| compound | case | method | remark | transition level above valence band of monoclinic HfO2 (+1/0) [eV] | transition level above valence band of monoclinic HfO2 (0/-1) [eV] |
|---|---|---|---|---|---|
| interstitial H near the interface of monoclinic HfO2(001) on amorphous SiO2 | 0.5 Å into the amorphous SiO2 from interface 2, bonded to 1 O at charge +1, bonded to 2 Hf at charge -1 | HISS | one site in one model; a metastable level in HSE06; the H stays a proton, with its electrons on the stack's own atoms; the same calculation in HSE06 missed its lab check | 5.69 | 3.95 |